{"compound": "YW₄O₁₂", "space_group": "I4/mmm", "method": "PBEsol", "density of states within about 0.4 eV of the Fermi level [states/eV per atom]": 0.208}
{"compound": "CaMgIn", "space_group": "Pnma", "system": "neutral Ca vacancy, 24-atom cell", "method": "r2SCAN", "density of states within about 0.4 eV of the Fermi level [states/eV per atom]": 0.583}
{"compound": "LiCaSi₂", "space_group": "Pnma", "system": "magnesium replacing lithium, 25% Mg doping", "method": "HSE06", "density of states within about 0.4 eV of the Fermi level [states/eV per atom]": 0.192}
{"compound": "Ti₄Nb₃", "space_group": "P2₁/m", "method": "r2SCAN", "density of states within about 0.4 eV of the Fermi level [states/eV per atom]": 1.446}
{"compound": "YGa₅Al", "space_group": "P4/mmm", "system": "calcium replacing yttrium, 16.7% Ca doping", "method": "PBEsol", "remark": "doubtful: the k-mesh, or the interpolation on it, may be too coarse", "density of states within about 0.4 eV of the Fermi level [states/eV per atom]": 0.348}
{"compound": "TiAuIn₂", "space_group": "P4/mmm", "system": "cadmium replacing indium, site fraction 1/16", "method": "HSE06", "density of states within about 0.4 eV of the Fermi level [states/eV per atom]": 0.466}
{"compound": "Sc₂Co₃Pt", "space_group": "R3̄m", "method": "MS-PBEl", "density of states within about 0.4 eV of the Fermi level [states/eV per atom]": 0.652, "spin polarisation near the Fermi level [%]": -22.59, "largest spin moment on one atom [μB]": 1.350}
{"compound": "TaPt₃Se₈", "space_group": "P3̄m1", "system": "neutral selenium vacancy defect (site 2 of 4), 36-atom host supercell", "method": "rVV10", "density of states within about 0.4 eV of the Fermi level [states/eV per atom]": 0.390}
{"compound": "CrCo3", "space_group": "P4/mmm", "system": "Ir substituting for Co (next to 8 Co and 4 Cr), 1 in 24", "method": "r2SCAN+rVV10", "remark": "doubtful", "density of states within about 0.4 eV of the Fermi level [states/eV per atom]": 0.900, "spin polarisation near the Fermi level [%]": -40.13, "net spin moment of the cell [μB]": 39.66, "largest spin moment on one atom [μB]": 2.523}
{"compound": "TiTe", "space_group": "P4/nmm", "method": "mBEEF", "density of states within about 0.4 eV of the Fermi level [states/eV per atom]": 0.693}
{"compound": "skutterudite RhP₃", "system": "silver replacing rhodium, site fraction 1/8", "method": "LDA", "density of states within about 0.4 eV of the Fermi level [states/eV per atom]": 0.191}
{"compound": "La₂Ru₂Zn", "space_group": "C2/m", "system": "neutral antisite lanthanum on the ruthenium sublattice, 30-atom host supercell", "method": "r2SCAN+SOC", "density of states within about 0.4 eV of the Fermi level [states/eV per atom]": 0.685}